When the etch step (*Si)SiH2F + H2O(g) → *SiH + SiH2F(OH)(g) (H2O breaking the last Si-Si back bond) on hydrogen-terminated silicon (111) with one Si-H bond per top-layer atom (1.15 nm² cell) is calculated with r2SCAN+rVV10, the barrier ZPE correction (referenced to the adsorbed initial state) is -0.05 eV, the zero-point vibrational energy (ZPVE) contribution to the transition state energy relative to isolated reactants is 0.01 eV, the vibrational zero-point correction to ΔE_ads of the unreacted molecule is 0.05 eV and the vibrational zero-point energy of the separated products relative to that of the separated reactants is 0.01 eV.